[ωB97M-V//r2SCAN+rVV10] Cl-covered Si(110), reaction PH3(g) + Cl* → PH2* + HCl(g) (exchange with a surface group; the two bonds swap partners) at a surface Si atom, 1.25 nm² cell (remark: not checked against measurements; includes the strain of a crowded layer): adsorption energy before reaction (negative if bound) = -0.20 eV, reaction energy (from the separated reactants to the separated products) = 0.48 eV, reaction energy (from the separated reactants to the adsorbed products, before desorption) = 0.31 eV, desorption energy of the gaseous product = 0.16 eV
[ωB97M-V//r2SCAN+rVV10 with a CCSD(T) cluster correction] α-cristobalite SiO2(101), θ(F) = 4.9 nm⁻², etch step (*O)2SiF2 + F(g) → (*O)SiF3 + *O• (F• breaking the Si-O back bond, from the Si side; once the site has reacted with 1 HF), 1.63 nm² cell (remark: not checked against measurements): adsorption energy before reaction (negative if bound) = 0.02 eV, reaction energy (from the separated reactants to the product) = -0.55 eV
[HSE06-D3(BJ)//r2SCAN+rVV10] β-Si3N4(0001) with 6.0 NH2 and 6.0 NH per nm², reaction N-AlMe2* + NH3 → N-AlMe(NH2)* + CH4 (co-reactant's ligand exchange; following N-H* + AlMe3 → N-AlMe2* + CH4; the grafted Al is bonded to one N and two NH2 of the surface), 1.50 nm² cell (remark: not checked against measurements): adsorption energy before reaction (negative if bound) = -0.42 eV, reaction energy (from the separated reactants to the separated products) = -0.85 eV, reaction energy (from the separated reactants to the separated products, at the best site found) = -1.21 eV, reaction energy (from the separated reactants to the adsorbed products, before desorption) = -1.02 eV, desorption energy of the gaseous product = 0.16 eV
[ωB97M-V//r2SCAN+rVV10] H-covered Si(001)-2×1, reaction SiHCl3(g) + H* → SiHCl2* + HCl(g) (exchange with a surface group; the two bonds swap partners) at a surface Ge atom next to Ge, 2.36 nm² cell (remark: not checked against measurements): adsorption energy before reaction (negative if bound) = -0.39 eV, reaction energy (from the separated reactants to the separated products) = 0.41 eV, reaction energy (from the separated reactants to the adsorbed products, before desorption) = 0.21 eV, desorption energy of the gaseous product = 0.19 eV